crystal  space group  system  functional  result  experimental value
tetragonal FeMn2Ni3  P4mm  -  DFT (PBEsol)  density of states within about 0.2 eV of the Fermi level 1.397 states/eV per atom; spin polarisation near the Fermi level 20.56 %; largest spin moment on one atom 2.038 μB  -
theta-tantalum nitride  P-6m2  -  LAK  density of states within about 0.2 eV of the Fermi level 0.023 states/eV per atom  -
gold  -  -  DFT-LDA  density of states within about 0.2 eV of the Fermi level 0.269 states/eV per atom; mean Fermi velocity 14.01 10⁵ m/s; shear modulus (Hill average) 26.85 GPa; Young's modulus (Hill average) 76.70 GPa; elastic constant C11 193.3 GPa; elastic constant C12 170.8 GPa  shear modulus = 28 GPa (hard), Young's modulus = 79 GPa (fcc, 293 K, annealed), C11 = 186 GPa (fcc), C12 = 164 GPa (single crystal, 298 K, adiabatic)
cubic tellurium  Pm-3m  -  PW91  density of states within about 0.2 eV of the Fermi level 0.560 states/eV per atom; mean Fermi velocity 15.84 10⁵ m/s  -
trigonal CoNiPI  P3m1  -  rSCAN  density of states within about 0.2 eV of the Fermi level 0.675 states/eV per atom; mean Fermi velocity 3.163 10⁵ m/s  -
ZrTiBr3Cl3  P31m  +1% biaxial strain in the (0001) plane, other dimensions held  PBE+D3(BJ)  density of states within about 0.2 eV of the Fermi level 0.540 states/eV per atom; spin polarisation near the Fermi level 80.47 %; largest spin moment on one atom 0.323 μB; energy relative to the unstrained cell 0.199 meV/atom; mean in-plane stress, positive in tension 0.252 GPa  -
trigonal Mo2NiCo  P3m1  -  r2SCAN meta-GGA  density of states within about 0.2 eV of the Fermi level 0.918 states/eV per atom; mean Fermi velocity 3.484 10⁵ m/s; spin polarisation near the Fermi level -13.77 %; largest spin moment on one atom 1.583 μB  -
orthorhombic TaNb2CN2  Immm  -  DFT (PBE)  density of states within about 0.2 eV of the Fermi level 0.424 states/eV per atom  -
trigonal TaWCN  P3m1  -  SCAN  density of states within about 0.2 eV of the Fermi level 0.286 states/eV per atom; mean Fermi velocity 3.046 10⁵ m/s  -
TaNbC  P2/m  +1% biaxial strain in the (001) plane  DFT (PBEsol)  density of states within about 0.2 eV of the Fermi level 0.307 states/eV per atom; energy relative to the unstrained cell 3.740 meV/atom; mean in-plane stress, positive in tension 4.637 GPa  -
tetragonal ScCoO3  P4mm  at 3 GPa  DFT (PBEsol)  density of states within about 0.2 eV of the Fermi level 0.538 states/eV per atom; spin polarisation near the Fermi level -29.34 %; largest spin moment on one atom 1.424 μB  -
TaMoS4  P-6m2  +3% biaxial strain in the (0001) plane  rSCAN  density of states within about 0.2 eV of the Fermi level 0.410 states/eV per atom  -